## diamond cubic Si (Fd-3m), As on Si's site next to Pt on Si's site, charge 0, spin 1/2, about Cs symmetry, nucleus: Pt with 3 Si at 2.31 to 2.33 Å and 1 As at 2.43 Å, part of the defect and with the most spin
r2SCAN on HSE06 geometries results
remark: transition-metal guests' couplings missed their lab check; the orbital term is left out, and may be large; in a test radical the isotropic part was over 25% off the all-electron value
¹⁹⁵Pt dipolar hyperfine constant A_dip (A∥ = A_iso + 2A_dip): 269 MHz

## amorphous In-Ga-Zn-O (In:Ga:Zn = 3:2:1), Ga atom (bonded to 4 O; 3.75 Å from the defect) at an O vacancy holding one H (charge -1; as H on metal; the missing O was bonded to 2 In and 1 Zn; nearest metals In at 2.0 Å, Zn at 2.3 Å, In at 2.5 Å, Ga at 2.8 Å and Ga at 3.4 Å)
r²SCAN results
remark: not checked against measurements; a learned potential made the glass; it may ionize in a larger cell; metals trap two of the electrons, and in HSE06 such forms are almost never as stable as charge +1; without the cell's charged background, about 0.2 eV higher per unit of positive charge; with the core hole its sign may differ
ΔEB(Ga 1s, initial state) with respect to the pristine-film Ga average: 0.09 eV
initial-state Ga 1s core-level binding energy shift relative to the same atom in the defect-free structure: 0.11 eV

## substitutional Zr_Hf defect at the (010) 180° domain wall of Pca2_1 Hf0.5Zr0.5O2, with the tetragonal pattern kept and the polar layers in register, cations ordered in planes that alternate along c, at -2% biaxial strain across the polar axis, charge 0, defect at (0, 0, 0) of the non-polar parent's cell, one defect per 53 Å² of wall
r2SCAN+rVV10 results
remark: not checked against measurements
E_bind (defect–wall, positive when attractive): 0.076 eV
absolute difference in defect energy between the two domains: 0.000 eV

## Rh(111) with adsorbed CH2CNHC
rev-vdW-DF2 results
nearest-neighbour C_ads–Rh_surf distance: 1.93 Å
nearest-neighbour N_ads–Rh_surf distance: 2.29 Å
C–N bond distance in the adsorbate: 1.42 Å
N–H bond distance in the adsorbate: 1.03 Å
carbon–carbon bond length in the adsorbate: 1.44 Å
r_max(C–H), adsorbate-internal bonds: 1.10 Å

## splitting of C2H5* into co-products CH3* and CH2* on the (111) face of copper
harmonic transition-state theory on r2SCAN+rVV10//rev-vdW-DF2 results
remark: the same calculation in rev-vdW-DF2 missed its lab check on barriers
log10 of the forward rate coefficient in s⁻¹ at 200 °C: -2.6
log10 of the forward rate coefficient in s⁻¹ at 300 °C: 0.1
log10 of the forward rate coefficient in s⁻¹ at 400 °C: 2.0
log10 of the reverse rate constant in s⁻¹ at 300 °C, per site at unit coverages: 5.9

## the gas-phase dissociative electron attachment e⁻ + SiH2(NMe2) → SiH(NMe2)⁻ + H
CCSD(T)//ωB97X-D3(BJ) results
remark: not checked against measurements
thermodynamic threshold (T = 0 K): 2.04 eV

## HI adsorbate on the silicon-terminated (112) face of tetragonal-phase WSi2
detailed balance with unit sticking on r2SCAN+rVV10//rev-vdW-DF2 results
remark: the same calculation in rev-vdW-DF2 missed its lab check on binding energies; some starts fell apart, so it may be short-lived
log10 k_des(200 °C) in s⁻¹: 11.3
log10 k_des(300 °C) in s⁻¹: 11.8
log10 k_des(400 °C) in s⁻¹: 12.2

## amorphous In-Zn oxide (In:Zn = 2:1), Zn atom (with a share of the trapped electrons; neighbours O at 2.02, 2.04 and 2.11 Å; nearest metal In at 2.65 Å; 3.28 Å from the defect) at interstitial H (charge -1; as a hydroxyl; nearest metals In at 2.5 Å, Zn at 2.6 Å, In at 2.7 Å, In at 2.9 Å and In at 2.9 Å)
LAK on r2SCAN geometries results
remark: such values missed their lab check; a learned potential made the glass; it may ionize in a larger cell; metals trap two of the electrons, and in HSE06 such forms are almost never as stable as charge +1; includes a lasting rearrangement of the glass; the sign means little, as η is near 1
⁶⁷Zn quadrupole coupling C_Q (eQV_zz/h): 14.7 MHz
quadrupole asymmetry parameter η: 0.94

## gaseous SiEt3⁺, singlet, cation of: triethylsilicon
ωB97X-D3(BJ) results
q_Hirshfeld(Si): 0.67 e
Hirshfeld charge per ethyl ligand: 0.11 e

## an isolated pair of neutral C and Sn atoms, lowest electronic state found, relative to the separate atoms
scalar-relativistic LDA results
remark: not checked against measurements
E_int at R = 1.6 Å: -1.863 eV
E_int at R = 1.8 Å: -3.879 eV

## O at the coincidence interface of Ir(111) with TiN(001), most stable interstitial site, one solute atom per 1.02 nm², matched at 16:11 surface cells, rotated by 4.3°, TiN strained by 3.6% and 0.3%
r²SCAN results
remark: not checked against measurements; an idealized interface, with no sites tried inside the TiN
ΔE_seg (bulk Ir substitutional reference, negative = exothermic segregation): -2.28 eV

## gaseous WH2⁻, sextet, anion of: tungsten dihydride
PBE0-D3(BJ)//ωB97X-D3(BJ) results
electronic energy of the quartet relative to the sextet: 0.32 eV

## oxidative attack of H2O2 on the Ga–P bond of the GaCl2(H2O)–PH2 cluster model of GaP in water, stepwise oxidation mechanism, 3 additional explicit waters, etchant concentration 1 mol/L
r2SCAN-D4/SMD//B3LYP-D4 results
remark: this method missed its lab check; in ωB97M-V/SMD it lies below a neighboring minimum, so is no barrier from that side; includes the metal's uptake of water; the metal may hold too few waters
Gibbs energy ΔG of transition state 2 (transfer of hydrogen) relative to the infinitely separated reactants at 25 °C: -334.5 kJ mol⁻¹

## unsupported 5-cation-layer HfO2 (211) slab cleaved from the antipolar Pbca phase, indexing cell 10.0 × 5.2 × 5.0 Å, biaxial strain: +1.5%, adsorbates: none
r2SCAN+rVV10 results
remark: this method missed its lab check
Δd_1,2/d_bulk (cation layers counted from the surface, average of both surfaces): 0.2 %
Δd_2,3/d_bulk (cation layers counted from the surface, average of both surfaces): 0.1 %

## ScAl3 (Pm-3m), ordered fcc (L1_2), tensile axis ∥ [110], σij = 0 except for the axial component
r²SCAN results
Young's modulus E in the linear elastic regime: 198 GPa

## TiN (Fm-3m), self-supporting film (orientation (111), thickness 0.37 nm), 3 atomic layers thick, Ti-terminated top and bottom, current in the [10-1] direction at 300 K, site-projected within atomic spheres
r²SCAN results
remark: magnetic here, unlike the bulk, perhaps spuriously
layer-resolved ballistic conductance fraction (layer 1 from the top, Ti plane): 48.8 %
layer-resolved ballistic conductance fraction (layer 2 from the top, N plane): 2.4 %